Ga(NMe2)3 adsorbed on hydroxylated wurtzite ZnO(0001), with 5.6 bridging OH per nm², adsorbed as the whole molecule, 0.92 per square nanometre
functional: HSE06-D3//r2SCAN+rVV10
remark: not checked against measurements; the slab has an unscreened polarization field; counts from the monomer, though the vapour can be largely dimers; a bond of the surface opens
energy of adsorption, negative when adsorption is favorable: -3.70 eV

Br in place of one Ni atom in the top plane of the ferromagnetic Ni(111) surface, off-site relaxation of Br
functional: BEEF-vdW on rescaled rev-vdW-DF2 geometries
remark: the same calculation in rev-vdW-DF2 missed its lab check on pure metals
formation energy of substitutional Br on the Ni site, with μ_Br from gas-phase HBr − ½ H₂ and μ_Ni from ferromagnetic bulk Ni: -0.60 eV
seg. energy (ref. like site at depth 4.0 Å, negative favors this site): -3.51 eV

the reactant complex of the gas-phase reaction Hf(CH3)2Cp2 + SiF(OH)(OSiH3)2 → Hf(OSiF(OSiH3)2)(CH3)2Cp + CpH, singlet; second reactant: a molecular model of a silanol beside a fluoride; surface modeled: silica
functional: ωB97M-V//ωB97X-D3(BJ)
remark: not checked against measurements
H − H(separated reactants) at 298 K: -28.6 kJ mol⁻¹

Si-C bond breaking by aqueous F⁻ etchant on SiC or SiCO (both represented by the Si(CH₂SiH₃)(OH)₂-CH₂SiH₃ cluster), 3 additional explicit H₂O, etchant at 1 mol L⁻¹, associative reaction path
functional: r2SCAN-D4/SMD//B3LYP-D4
remark: this method missed its lab check
complexation free energy at 25 °C (reactant complex minus separated reactants): 10.7 kJ mol⁻¹
ΔG of TS1 for Si-F bond formation at 25 °C with respect to the separate reactants: 51.2 kJ mol⁻¹
Gibbs free energy change for forming the intermediate adduct from the separated reactants at 25 °C: 48.5 kJ mol⁻¹
ΔG of TS2 vs. separated reactants (Si–C cleavage + H transfer, 25 °C): 134.3 kJ mol⁻¹
Gibbs free energy change from the separated reactants to the product complex at 25 °C: -62.3 kJ mol⁻¹

F adatom on Cl-terminated Si(100)(2×1), both atoms of each dimer bearing one Cl, adsorbate surface density 0.85 × 10¹⁸ m⁻²
functional: r2SCAN+rVV10
remark: a bond of the surface opens
total Bader charge summed over the adsorbate atoms, net of nuclear charge: -0.89 e
vacuum level shift upon adsorption: -0.05 eV
unsigned net spin moment of the adsorbate by Hirshfeld population analysis: 0.00 μ_B

the reaction TaNCl2* → TaCl2* + N* on N-terminated ε-TaN(10-11)
functional: harmonic transition-state theory on rev-vdW-DF2
remark: this method missed its lab check on barriers; the saddle has no imaginary mode on a rigid slab
log10(k_f/s⁻¹) at 200 °C: -4.0
log10(k_f/s⁻¹) at 300 °C: -1.1
log10(k_f/s⁻¹) at 400 °C: 1.0
300 °C reverse rate constant per site at unit coverages, log10(k/s⁻¹): 8.2

RuAl [Pm-3m], [011]-oriented step edge on the aluminum-terminated (100) face, unreconstructed, one layer high, from the vicinal (6 -1 1) surface with terraces 12.6 Å wide, third lowest-energy edge termination in PBEsol at midway chemical potentials, whose least coordinated atom is Al with 7 neighbours, with 1 fewer Al atom per period than the crystal and its terraces would have, for the Al atom with 7 neighbours within 3.09 Å
functional: PBEsol
z − z_bulk (z along the outward normal of the vicinal surface): -0.14 angstrom
mean signed deviation of bond lengths from their bulk values: -3.1 %

clean (0001) facet of Ru, Mo(C6H6)2 adsorbed, surface cell area 1.01 nm², p = 10 Pa
functional: transition-state theory on r2SCAN+rVV10
remark: a structure isn't fully relaxed; crowded by its periodic images; the adsorbed molecule has a nearly broken bond
log10 of the fractional coverage of physisorbed or chemisorbed intact molecules in equilibrium with the gas at 250 °C, not counting reactions: 0.0

Si₀.₅Ge₀.₅(100)-(2×1) with one H per dimer atom, after substituting I for 0.8 H per nm², removal of one surface atom as GeI(g), 1.23 nm² surface cell
functional: r2SCAN+rVV10
remark: not checked against measurements; an upper bound; one random arrangement of the alloy
energy of removal at the most favourable site found, using surface ligands where any are needed: 5.36 eV

P42/nmc-phase ZrO₂ whose cation sites are 12.5% La and whose O sites are 3.12% vacant, the vacancies compensating the dopant, epitaxially strained to the (001) plane of the polar phase at -2% biaxial strain, in its own lowest-energy orientation, single Zr₂₈La₄O₆₂ SQS
functional: r2SCAN+rVV10
remark: this method missed its lab check; the tetragonal cell is distorted, and is tetragonal only on average
ε_r^S (static, mean): 36.1
static dielectric constant ε_33 along the film normal (fixed strain, 4-fold axis along the normal): 23.3
lowest principal clamped static permittivity ε^S: 22.9
middle principal static relative permittivity at fixed strain: 35.4
largest principal static dielectric constant at fixed strain: 50.1

CH₃C(ads) → CH₃(ads) + C(ads) on mixed-terminated (Al/Co) CoAl(110)
functional: harmonic transition-state theory on rev-vdW-DF2
remark: this method missed its lab check on barriers; a lower minimum than the products' lies just after the saddle
300 °C reverse rate constant per site at unit coverages, log10(k/s⁻¹): 4.4

isolated slab of 6 cation layers cleaved from bulk rutile SnO₂ (P42/mnm) along the (101) plane, pristine surfaces, ε_biaxial = -2%
functional: r2SCAN+rVV10
remark: not checked against measurements
average bond length of 2-fold coordinated surface O: 1.98 angstrom
average Bader charge of 2-fold coordinated surface O: -1.20 e
average bond length of 3-fold coordinated surface O: 2.11 angstrom
average Bader charge of 3-fold coordinated surface O: -1.27 e

HNEtMe adsorbed on bare TiN(100), adsorbed as the whole molecule, 0.86 per square nanometre
functional: r2SCAN+rVV10
shortest N-Ti bond length between adsorbate and surface: 2.36 angstrom
largest change in C-N bond length on adsorption: 0.023 angstrom
largest change in C-H bond length on adsorption: -0.014 angstrom

hafnon (HfSiO₄), tungsten at an interstitial site
functional: G0W0@r2SCAN + r2SCAN relaxation energies
remark: a lower state may be missing; spin-orbit coupling matters here, and is left out; less sure for a partly filled d or f shell; a charge may not be stable; the host's gap may be too narrow; not converged with the cell's size; not checked against measurements
(0/+1) level relative to the valence band maximum: 5.63 eV
(−1/0) level relative to the valence band maximum: 5.94 eV
(−2/−1) level relative to the valence band maximum: 5.93 eV

clean (110) facet of Mo, reaction MoCp2H2 → MoH(C5H5)2* + H* (MoCp2H2 = bis(cyclopentadienyl)dihydridomolybdenum), 1.12 nm² supercell
functional: RPBE//r2SCAN+rVV10
remark: r2SCAN+rVV10 missed its lab check on barriers; a lower path may exist; the saddle may be that of another motion
apparent barrier (transition state vs. separated reactants): -0.80 eV

Ge–W pair (neutral atoms, isolated), for the lowest state found, signed by the polarity of the tungsten end
functional: scalar-relativistic r2SCAN
dipole moment μ at an interatomic distance of 1.4 Å: 0.10 D
dipole moment μ at an interatomic distance of 1.5 Å: 0.60 D
dipole moment μ at an interatomic distance of 1.6 Å: 1.00 D
dipole moment μ at an interatomic distance of 1.8 Å: 1.59 D
dipole moment μ at an interatomic distance of 2 Å: 2.00 D
dipole moment μ at an interatomic distance of 2.2 Å: 2.29 D

amorphous In-Ga-Zn oxide (In:Ga:Zn = 2:1:2), Zn atom (neighbours O at 1.94, 1.95 and 2.08 Å; H at 1.70 Å; nearest metal Zn at 2.75 Å; 1.7 Å from the defect) at interstitial H (charge -1; as H on metal; nearest metals Zn at 1.7 Å, In at 1.8 Å, In at 2.4 Å, In at 3.1 Å and Zn at 3.6 Å)
functional: r2SCAN
remark: not checked against measurements; a learned potential made the glass; usually not the lowest form at this charge; without the cell's charged background, about 0.2 eV higher per unit of positive charge; with the core hole its sign may differ
initial-state Zn 1s binding energy relative to the average for zinc in the defect-free film: 0.41 eV
initial-state ΔBE(Zn 1s) vs. the same atom without the defect: 0.30 eV

gas-phase EI fragmentation MoCl₂Br₂ + e⁻ → [MoCl₂Br]⁺ + Br + 2e⁻
functional: PBE0-D3(BJ)//ωB97X-D3(BJ)
remark: not checked against measurements
minimum energy thermochemically required for the reaction at 0 K: 11.72 eV

Ga DB (As_2O back-bonded) near Al₂O₃/GaAs(001) with Ga termination, 0.5 Å into the GaAs from interface 2, the lower cation-terminated (001) face of GaAs against Al2O3, total charge 0, reaction: Ga• + HF → Ga-F + H
functional: r2SCAN + harmonic transition-state theory
remark: one path at one site in one model; the released atom ends up bonded, not free; only H's modes are counted; no tunnelling; not checked against measurements
kinetic isotope effect on the reverse rate constant, k_H/k_D, at 125 °C: 1.8
kinetic isotope effect on the reverse rate constant, k_H/k_D, at 400 °C: 1.6

elementary step CH₂NH* + * → CH₂N* + H* on NbSi₂(10-12) with Si termination
functional: rev-vdW-DF2
remark: not checked against measurements; the surface itself rearranges
reaction energy with each species adsorbed separately: -0.43 eV

C-doped InP (F-43m, 6.25% of In sites substituted, 1.2×10²¹ cm⁻³), periodic array of neutral dopants, at the undoped r2SCAN+rVV10 lattice, site symmetry 3m, no spin-orbit coupling
functional: r2SCAN
remark: not checked against measurements; another form is close in energy, and other methods may prefer it
doping-induced shift of the lowest sublevel of the split conduction band edge (majority spin): -1.222 eV
spectral weight of the lowest level arising from conduction-band-edge splitting in the majority-spin channel: 7 %
2nd-lowest majority-spin CBM sublevel shift (doped minus undoped): -0.619 eV
spectral weight of the second-lowest level into which the conduction band edge splits (majority spin): 11 %
shift on doping of the third-lowest level into which the conduction band edge splits (majority spin): -0.415 eV
spectral weight of the third-lowest level into which the conduction band edge splits (majority spin): 51 %

wurtzite GaN with 25% La on the cation sublattice, zero stress, one Ga₃₆La₁₂N₄₈ special quasirandom structure (SQS)
functional: HSE06
remark: this method missed its lab check
calculated bandgap (counting any defect levels): 2.4 eV

hexagonal La2O3 [P-3m1], Si on La's site, charge -1, atom: O with 1 Si at 1.82 Å and 5 La at 2.59 to 2.97 Å, 1.8 Å from the defect
functional: r2SCAN
ground-state partial charge on oxygen from Bader analysis: -1.55 e
defect-induced change in the Bader charge on oxygen: -0.11 e

O dangling bond (backed by three Hf) near the interface of amorphous HfO₂ on monolayer MoS₂, depth in a-HfO₂ = 1.5 Å, relative to interface 2
functional: HISS
remark: one site in one model; shallow levels aren't counted; the defect moves or rebonds away from this site
thermodynamically stable charge state for a Fermi energy at the VBM of single-layer MoS₂: 1 e
most stable charge state for E_F at the CBM of single-layer MoS₂: -1 e